DFT results

[MS-B86bl] TeSe3O8 (C2): volume = 16.1 A^3/atom